Crystal, System, Method, Co-O(carboxy) bond length [Å], Bond length between cobalt and the ligand's alcohol OH [Å], Length of the bond between Co and the amine N of the ligand [Å], Shortest cobalt–water bond length [Å], Longest Co–OH2 bond length [Å]
[Co(C₆H₁₂NO₄)(H₂O)₂]⁺ dissolved in water, "distorted octahedral, quartet, ligand bound by 2 alcohol OH, 1 amine N and 1 carboxyl O, protonated at coordinated alcohol O ×2; ligand, in any protonation state: bicinate", B3LYP-D4/C-PCM with no outer waters, 2.023, 2.157, 2.184, 2.112, 2.178